orthorhombic Ta6Cr3Fe3C2 (Imm2) by DFT (r2SCAN) => cell volume per atom 13.3 Å³/atom
orthorhombic SrSbO2Br (Cmcm) by DFT (r2SCAN) => cell volume per atom 20.1 Å³/atom
La4AlSi (R3m) by DFT (r2SCAN) => cell volume per atom 31.1 Å³/atom
cubic HfRhPdZn (F-43m) by DFT (r2SCAN) => cell volume per atom 15.6 Å³/atom
orthorhombic SrAgGa (Pnma) by DFT (r2SCAN) => cell volume per atom 24.4 Å³/atom
monoclinic Cs2InAcBr6 (P2_1/c) by r²SCAN+rVV10 => cell volume per atom 41.7 Å³/atom
tetragonal Zr2AgIn (P4/mmm) by DFT (r2SCAN) => cell volume per atom 20.8 Å³/atom
orthorhombic Ni5Al (Cmmm) by DFT (r2SCAN) => cell volume per atom 10.8 Å³/atom
KNa3FeH6 (R-3m) by DFT (r2SCAN) => cell volume per atom 14.2 Å³/atom
rhombohedral YRh2IrGa4 (R-3m) by DFT (r2SCAN) => cell volume per atom 16.4 Å³/atom
orthorhombic La3ScSe4 (Cmmm) by r²SCAN+rVV10 => cell volume per atom 26.1 Å³/atom
monoclinic Sr8Pd2N (C2/m) by r²SCAN+rVV10 => cell volume per atom 37.0 Å³/atom